DFT results

CoRh2Pt5 (Fmmm) | DFT-r2SCAN | Co 3d projected DOS at the Fermi level (states/eV per Co atom) 0.97 | Rh 4d projected DOS at the Fermi level (states/eV per Rh atom) 1.35 | Pt 5d projected DOS at the Fermi level (states/eV per Pt atom) 0.81
La3Ir2Ge4 (C2/m, #12) | DFT-r2SCAN | La 5d projected DOS at the Fermi level (states/eV per La atom) 0.59 | La 4f projected DOS at the Fermi level (states/eV per La atom) 0.074 | Ir 5d projected DOS at the Fermi level (states/eV per Ir atom) 0.31 | Ge 4s projected DOS at the Fermi level (states/eV per Ge atom) 0.022 | Ge 4p projected DOS at the Fermi level (states/eV per Ge atom) 0.18
Cs3Sc2ThTe6 (C2/m, #12) | r2SCAN+rVV10 | Sc 3d projected DOS at the Fermi level (states/eV per Sc atom) 1.49 | Th 6d projected DOS at the Fermi level (states/eV per Th atom) 1.23 | Th 5f projected DOS at the Fermi level (states/eV per Th atom) 0.20 | Te 5s projected DOS at the Fermi level (states/eV per Te atom) 0.004 | Te 5p projected DOS at the Fermi level (states/eV per Te atom) 0.058
Ca8Pt2Ge (Cm) | DFT-r2SCAN | Ca 3d projected DOS at the Fermi level (states/eV per Ca atom) 0.37 | Pt 5d projected DOS at the Fermi level (states/eV per Pt atom) 0.058 | Ge 4s projected DOS at the Fermi level (states/eV per Ge atom) 0.025 | Ge 4p projected DOS at the Fermi level (states/eV per Ge atom) 0.42
MgTiPtGa (F-43m, #216) | DFT-r2SCAN | Ti 3d projected DOS at the Fermi level (states/eV per Ti atom) 0.98 | Pt 5d projected DOS at the Fermi level (states/eV per Pt atom) 0.34 | Ga 4s projected DOS at the Fermi level (states/eV per Ga atom) 0.059 | Ga 4p projected DOS at the Fermi level (states/eV per Ga atom) 0.32
La2Rh2CuGe3 (Amm2) | DFT-r2SCAN | La 5d projected DOS at the Fermi level (states/eV per La atom) 1.00 | La 4f projected DOS at the Fermi level (states/eV per La atom) 0.086 | Rh 4d projected DOS at the Fermi level (states/eV per Rh atom) 0.45 | Cu 3d projected DOS at the Fermi level (states/eV per Cu atom) 0.10 | Ge 4s projected DOS at the Fermi level (states/eV per Ge atom) 0.028 | Ge 4p projected DOS at the Fermi level (states/eV per Ge atom) 0.27
BaLa2Mg2In2 (R-3m, #166) | DFT-r2SCAN | Ba 5d projected DOS at the Fermi level (states/eV per Ba atom) 0.30 | La 5d projected DOS at the Fermi level (states/eV per La atom) 0.92 | La 4f projected DOS at the Fermi level (states/eV per La atom) 0.047 | In 5s projected DOS at the Fermi level (states/eV per In atom) 0.010 | In 5p projected DOS at the Fermi level (states/eV per In atom) 0.15
NbPd9Bi2 (P4/mmm, #123) | DFT-r2SCAN | Nb 4d projected DOS at the Fermi level (states/eV per Nb atom) 0.84 | Pd 4d projected DOS at the Fermi level (states/eV per Pd atom) 0.38 | Bi 6s projected DOS at the Fermi level (states/eV per Bi atom) 0.052 | Bi 6p projected DOS at the Fermi level (states/eV per Bi atom) 0.87
Ni2Zr3B2N3 (I4/mmm, #139) | DFT-r2SCAN | Ni 3d projected DOS at the Fermi level (states/eV per Ni atom) 0.44 | Zr 4d projected DOS at the Fermi level (states/eV per Zr atom) 0.44 | B 2p projected DOS at the Fermi level (states/eV per B atom) 0.12 | N 2p projected DOS at the Fermi level (states/eV per N atom) 0.079
La3Co7Pd2 (R-3m, #166) | DFT-r2SCAN | La 5d projected DOS at the Fermi level (states/eV per La atom) 0.24 | La 4f projected DOS at the Fermi level (states/eV per La atom) 0.040 | Co 3d projected DOS at the Fermi level (states/eV per Co atom) 0.29 | Pd 4d projected DOS at the Fermi level (states/eV per Pd atom) 0.064
Ba3Pt3Zn (C2/m) | DFT-r2SCAN | Ba 5d projected DOS at the Fermi level (states/eV per Ba atom) 0.36 | Pt 5d projected DOS at the Fermi level (states/eV per Pt atom) 0.12 | Zn 3d projected DOS at the Fermi level (states/eV per Zn atom) 0.006
InSnSb (P63mc, #186) | r2SCAN+rVV10 | In 5s projected DOS at the Fermi level (states/eV per In atom) 0.075 | In 5p projected DOS at the Fermi level (states/eV per In atom) 0.33 | Sn 5s projected DOS at the Fermi level (states/eV per Sn atom) 0.067 | Sn 5p projected DOS at the Fermi level (states/eV per Sn atom) 0.32 | Sb 5s projected DOS at the Fermi level (states/eV per Sb atom) 0.061 | Sb 5p projected DOS at the Fermi level (states/eV per Sb atom) 0.19
Mg3Co4Si4 (I-43m, #217) | DFT-r2SCAN | Co 3d projected DOS at the Fermi level (states/eV per Co atom) 0.58 | Si 3p projected DOS at the Fermi level (states/eV per Si atom) 0.29
CaLaPd2In4 (Amm2, #38) | DFT-r2SCAN | Ca 3d projected DOS at the Fermi level (states/eV per Ca atom) 0.30 | La 5d projected DOS at the Fermi level (states/eV per La atom) 0.80 | La 4f projected DOS at the Fermi level (states/eV per La atom) 0.075 | Pd 4d projected DOS at the Fermi level (states/eV per Pd atom) 0.13 | In 5s projected DOS at the Fermi level (states/eV per In atom) 0.064 | In 5p projected DOS at the Fermi level (states/eV per In atom) 0.39
Hf2PbC (P63/mmc, #194) | DFT-r2SCAN | Hf 5d projected DOS at the Fermi level (states/eV per Hf atom) 0.49 | Pb 6s projected DOS at the Fermi level (states/eV per Pb atom) 0.046 | Pb 6p projected DOS at the Fermi level (states/eV per Pb atom) 0.29 | C 2p projected DOS at the Fermi level (states/eV per C atom) 0.061
Pd5InTe (P4/mmm, #123) | DFT-r2SCAN | Pd 4d projected DOS at the Fermi level (states/eV per Pd atom) 0.31 | In 5s projected DOS at the Fermi level (states/eV per In atom) 0.030 | In 5p projected DOS at the Fermi level (states/eV per In atom) 0.33 | Te 5s projected DOS at the Fermi level (states/eV per Te atom) 0.085 | Te 5p projected DOS at the Fermi level (states/eV per Te atom) 0.51
La2Ag2Au (Amm2, #38) | DFT-r2SCAN | La 5d projected DOS at the Fermi level (states/eV per La atom) 1.10 | La 4f projected DOS at the Fermi level (states/eV per La atom) 0.13 | Ag 4d projected DOS at the Fermi level (states/eV per Ag atom) 0.047 | Au 5d projected DOS at the Fermi level (states/eV per Au atom) 0.045
WMo5 (C2/m, #12) | DFT-r2SCAN | W 5d projected DOS at the Fermi level (states/eV per W atom) 0.39 | Mo 4d projected DOS at the Fermi level (states/eV per Mo atom) 0.48
ordered SrGa0.5Al0.5 (P21/m, #11) | DFT-r2SCAN | Sr 4d projected DOS at the Fermi level (states/eV per Sr atom) 0.57 | Ga 4s projected DOS at the Fermi level (states/eV per Ga atom) 0.017 | Ga 4p projected DOS at the Fermi level (states/eV per Ga atom) 0.79 | Al 3p projected DOS at the Fermi level (states/eV per Al atom) 0.90
CaCu2AgAs2 (P-3m1, #164) | DFT-r2SCAN | Ca 3d projected DOS at the Fermi level (states/eV per Ca atom) 0.21 | Cu 3d projected DOS at the Fermi level (states/eV per Cu atom) 0.29 | Ag 4d projected DOS at the Fermi level (states/eV per Ag atom) 0.18 | As 4s projected DOS at the Fermi level (states/eV per As atom) 0.018 | As 4p projected DOS at the Fermi level (states/eV per As atom) 0.87
Sc3MgIn4 (I4/mmm) | DFT-r2SCAN | Sc 3d projected DOS at the Fermi level (states/eV per Sc atom) 0.81 | In 5s projected DOS at the Fermi level (states/eV per In atom) 0.028 | In 5p projected DOS at the Fermi level (states/eV per In atom) 0.22
ScZr2Ti3N6 (C2/m, #12) | DFT-r2SCAN | Sc 3d projected DOS at the Fermi level (states/eV per Sc atom) 0.27 | Zr 4d projected DOS at the Fermi level (states/eV per Zr atom) 0.38 | Ti 3d projected DOS at the Fermi level (states/eV per Ti atom) 0.87 | N 2p projected DOS at the Fermi level (states/eV per N atom) 0.098
SrNiCu2Ga4 (R-3m) | DFT-r2SCAN | Sr 4d projected DOS at the Fermi level (states/eV per Sr atom) 0.38 | Ni 3d projected DOS at the Fermi level (states/eV per Ni atom) 0.47 | Cu 3d projected DOS at the Fermi level (states/eV per Cu atom) 0.097 | Ga 4s projected DOS at the Fermi level (states/eV per Ga atom) 0.042 | Ga 4p projected DOS at the Fermi level (states/eV per Ga atom) 0.32
MnAsS (Pmn21, #31) | DFT-r2SCAN | Mn 3d projected DOS at the Fermi level (states/eV per Mn atom) 0.32 | As 4s projected DOS at the Fermi level (states/eV per As atom) 0.013 | As 4p projected DOS at the Fermi level (states/eV per As atom) 0.43 | S 3p projected DOS at the Fermi level (states/eV per S atom) 0.10